| crystal | system | method | remark | result |
|---|---|---|---|---|
| Ir(CH2CHCH2)2(CH2CHCH)* → Ir(CH2CHCH2)2* + CH2CHCH* on Ir(111) | - | rev-vdW-DF2 | this method missed its lab check | forward activation barrier from the adsorbed reactant 0.45 eV |
| reaction Al(CH3)(Cp)* → Al(Cp)* + CH3* on Al-terminated Al3Ti(110) | - | rev-vdW-DF2 | this method missed its lab check | forward activation barrier from the adsorbed reactant 0.11 eV |
| the reaction Al(CH3CH(CH2)CH3)(Me-amd)* → Al(Me-amd)* + CH3CH(CH2)CH3* on Al/Co-terminated CoAl(110) | Me-amd: N,N'-dimethylacetamidinate | rev-vdW-DF2 | this method missed its lab check | forward activation barrier from the adsorbed reactant 0.25 eV |
| surface reaction BHCl2_ads → BCl2_ads + H_ads on single-crystal Mo(321) | - | rev-vdW-DF2 | this method missed its lab check; a reactant or product has no intact minimum | forward activation barrier from the adsorbed reactant 0.59 eV; transition-state level on the energy profile, with the gas-phase reactant as zero -1.92 eV |
| bond-breaking step that turns adsorbed Si2Cl6 into adsorbed SiCl2SiCl3 plus chlorine adatom on Co/Si-terminated CoSi(100) | - | RPBE//rev-vdW-DF2 | the reactant is unbound in this method, so this means little | forward activation barrier from the adsorbed reactant 0.09 eV |
| SiCl2N(CH3)2* dissociation to SiClN(CH3)2* + Cl* on Si-terminated IrSi(011) (cell axes ordered b < a < c) | - | optB88-vdW//rev-vdW-DF2 | the same calculation in rev-vdW-DF2 missed its lab check | forward activation barrier from the adsorbed reactant 0.34 eV |
| Al(CH3)3Br* → Al(CH3)2Br* + CH3* on W(110) | - | RPBE//rev-vdW-DF2 | a bond is so stretched that an adsorbate may be little more than its pieces; a reactant or product has no intact minimum | forward activation barrier from the adsorbed reactant 0.03 eV |
| surface reaction BH3_ads → BH2_ads + H_ads on single-crystal Cu(111) | - | rev-vdW-DF2 | this method missed its lab check | forward activation barrier from the adsorbed reactant 0.64 eV; transition-state level on the energy profile, with the gas-phase reactant as zero -0.79 eV |
| the reaction Sc(CH3NC(CH3)NCH2)* → Sc* + CH3NC(CH3)NCH2* on Al/Sc-terminated Al3Sc(111) precovered with 12.1 N per nm² | 1.16 nm² cell | optB88-vdW//rev-vdW-DF2 | the same calculation in rev-vdW-DF2 missed its lab check on clean surfaces' barriers; the surface itself rearranges; the layer rearranges into a lower form than its reference; the layer has a lower arrangement that the search missed; counts from the reactant's rearranged layer; the top may be too high, as its layer is in a higher form than the reactant's; may include a further rebuilding of the surface; only an estimate, as no saddle converged | forward activation barrier from the adsorbed reactant 1.76 eV |
| reaction Ta(Cp)* → Ta* + (Cp)* on Al-terminated Al3Ta(110) | - | optB88-vdW//rev-vdW-DF2 | the same calculation in rev-vdW-DF2 missed its lab check | forward activation barrier from the adsorbed reactant 2.51 eV |
| reaction PF* → F* + P* on Mo/N-terminated β-Mo2N(001) | - | rev-vdW-DF2 | this method missed its lab check; the saddle is mainly another motion than the bond's breaking | forward activation barrier from the adsorbed reactant 0.41 eV |
| breakup of adsorbed Al(CH3CH(CH2)CH3)Cl into surface-bound AlCl and CH3CH(CH2)CH3 fragments on the Al/Ir-terminated (110) face of IrAl | - | r²SCAN+rVV10//rev-vdW-DF2 | the same calculation in rev-vdW-DF2 missed its lab check | forward activation barrier from the adsorbed reactant 0.42 eV |
| the reaction Ru(C6H6)(chd)* → Ru(cyclo[CH2CHCHCHCHCH])(C6H6)* + H* on Ru(0001) precovered with 7.5 H per nm² | 1.59 nm² cell, chd: 1,3-cyclohexadiene | rev-vdW-DF2 | this method missed its lab check on clean surfaces' barriers | forward activation barrier from the adsorbed reactant 1.24 eV; coverage-induced shift of the transition-state energy from its clean-surface value, both relative to the gas phase 0.14 eV |
| reaction Ni(CH2CHCH2)(Cp)* → Ni(CH2CHCH2)* + (Cp)* on Al/Ni-terminated NiAl(110) precovered with 12.8 Al per nm² | 0.94 nm² cell | r²SCAN+rVV10//rev-vdW-DF2 | the same calculation in rev-vdW-DF2 missed its lab check on clean surfaces' barriers; DFT didn't follow the whole path | forward activation barrier from the adsorbed reactant 0.53 eV; transition-state level on the energy profile, with the gas-phase reactant as zero -0.25 eV |
| the reaction cyclo[C(CH2CH3)(SiCl)CHCHCHCH]* → cyclo[C(CH2CH3)(Si)CHCHCHCH]* + Cl* on Si-terminated CoSi2(111) | - | RPBE//rev-vdW-DF2 | the saddle has no imaginary mode on a rigid slab; a lower path, on which other bonds change too, may exist; the barrier may be too low, as DFT didn't follow the whole path | forward activation barrier from the adsorbed reactant 0.97 eV |
| bond-breaking step that turns adsorbed NH2NH into adsorbed NHNH plus hydrogen adatom on N/Ti-terminated TiN(100) | - | optB88-vdW//rev-vdW-DF2 | the same calculation in rev-vdW-DF2 missed its lab check | forward activation barrier from the adsorbed reactant 1.13 eV |
| surface reaction CH3CHCH2* → CH3CHCH* + H* on the Al-terminated γ-TiAl(110) surface | - | RPBE//rev-vdW-DF2 | - | forward activation barrier from the adsorbed reactant 0.98 eV; transition-state level on the energy profile, with the gas-phase reactant as zero 1.06 eV |
| bond-breaking step that turns adsorbed AlHCl into adsorbed AlCl plus hydrogen adatom on Al/Rh-terminated RhAl(110) | - | rev-vdW-DF2 | this method missed its lab check; a bond is so stretched that an adsorbate may be little more than its pieces | forward activation barrier from the adsorbed reactant 0.01 eV |
| SiI3CH2CHCH2* decomposition to CH2CHCH2* + SiI3* on an Ni-terminated δ-Ni2Si(100) slab with axes labelled so that b < a < c | - | rev-vdW-DF2 | this method missed its lab check; only an estimate, as no saddle converged | forward activation barrier from the adsorbed reactant 0.40 eV; transition-state level on the energy profile, with the gas-phase reactant as zero -2.05 eV |
| reaction Al(acac)(CH3)* → Al(CH3)* + acac* on Rh(211) | acac: acetylacetonate | r²SCAN+rVV10//rev-vdW-DF2 | the same calculation in rev-vdW-DF2 missed its lab check; DFT didn't follow the whole path; the slab's lower magnetic state isn't used | forward activation barrier from the adsorbed reactant 1.36 eV |
| reaction Ni(iPr-dad)* → Ni(CH3CH(CH3)NCHCHNC(CH3)CH3)* + H* on Ni(111) | iPr-dad: 1,4-diisopropyl-1,4-diazabutadiene | RPBE//rev-vdW-DF2 | - | forward activation barrier from the adsorbed reactant 0.83 eV |
| splitting of chemisorbed or physisorbed Al(C2H5)3I into Al(C2H5)2I* + C2H5* on aluminum-terminated θ-CuAl2(001) | - | rev-vdW-DF2 | this method missed its lab check; the saddle is mainly another motion than the bond's breaking | forward activation barrier from the adsorbed reactant 0.38 eV |
| elementary step CH3NCH2* → CH3NCH* + H* on Si-terminated MoSi2(10-11) (hexagonal phase) | - | RPBE//rev-vdW-DF2 | - | forward activation barrier from the adsorbed reactant 1.00 eV; transition-state level on the energy profile, with the gas-phase reactant as zero 0.07 eV |
| reaction SiCl* → Cl* + Si* on Si-terminated TiSi(210) (axes b < c < a) | - | RPBE//rev-vdW-DF2 | - | forward activation barrier from the adsorbed reactant 0.16 eV |
| the reaction WO(OH)* → WO2* + H* on Si-terminated tetragonal WSi2(112) | - | RPBE//rev-vdW-DF2 | - | forward activation barrier from the adsorbed reactant 0.92 eV |
| Co(0001)-mediated cleavage BH2N(C(CH3)(NCH(CH3)2))(CH(CH3)2)_ads → iPr-amd_ads + BH2_ads | iPr-amd: N,N'-diisopropylacetamidinate | RPBE//rev-vdW-DF2 | the reactant is unbound in this method, so this means little | forward activation barrier from the adsorbed reactant 1.03 eV |
| surface reaction CHCHCHC_ads → CCHCHC_ads + H_ads on C54-type TiSi2(131) terminated by both Si and Ti atoms (axis convention a < b < c) | - | r²SCAN+rVV10//rev-vdW-DF2 | the same calculation in rev-vdW-DF2 missed its lab check | forward activation barrier from the adsorbed reactant 1.13 eV |
| SiH2F2* → SiHF2* + H* on Ru/Si-terminated RuSi(110) with the CsCl structure | - | RPBE//rev-vdW-DF2 | it probably has a faster way to split | forward activation barrier from the adsorbed reactant 0.41 eV; transition-state level on the energy profile, with the gas-phase reactant as zero -0.53 eV |